Computed values

[r²SCAN+U+rVV10] K2TlTiBr6 in P-1: unsigned on-site spin magnetic moment (Ti, w/ SOC) = 0.89 μB, total spin moment (SOC included) = 1.00 μB per formula unit
[r²SCAN+rVV10] monoclinic AmSe₃Tl₃ in P2₁/m, no. 11: unsigned on-site spin magnetic moment (Am, w/ SOC) = 5.78 μB, total spin moment (SOC included) = 5.85 μB per formula unit
[r²SCAN+U] tetragonal Cr₂Eu₂F₁₁Fr in I4/mmm, no. 139: unsigned on-site spin magnetic moment (Eu, w/ SOC) = 6.73 μB, unsigned on-site spin magnetic moment (Cr, w/ SOC) = 2.47 μB, total spin moment (SOC included) = 7.55 μB per formula unit
[r²SCAN+U] monoclinic F₈Pu₂U in C2/m, no. 12: unsigned on-site spin magnetic moment (U, w/ SOC) = 2.38 μB, unsigned on-site spin magnetic moment (Pu, w/ SOC) = 4.60 μB